Computed values

## C (space group Fd-3m), Cd on C's site, charge 0, spin 1, about C3v symmetry, nucleus: C with 4 C at 1.48 to 1.56 Å, 1.48 Å from the atom with the most spin, mean of 3 alike
PBEsol on HSE06 geometries results
A_iso(¹³C): -5.79 MHz
¹³C anisotropic hyperfine parameter b (A∥ = a + 2b): 0.71 MHz
N↑ − N↓ in the atom's Voronoi cell: 0.005 electrons

## 4H-SiC (space group P63mc), Be on Si's site next to Sc on Si's site, 4H polytype, charge -2, spin 1/2, on the hexagonal site of Si and the quasi-cubic site of Si, about Cs symmetry, nucleus: C with 3 Si at 1.84 Å and 1 Be at 1.87 Å, 2.93 Å from the atom with the most spin, mean of 2 alike
HSE06 hybrid DFT results
A_iso(¹³C): 14.4 MHz
¹³C anisotropic hyperfine parameter b (A∥ = a + 2b): 3.61 MHz
N↑ − N↓ in the atom's Voronoi cell: 0.033 electrons
atomic s spin population ρs (PAW sphere): 0.003 electrons
integrated p spin density inside the atomic PAW sphere: 0.019 electrons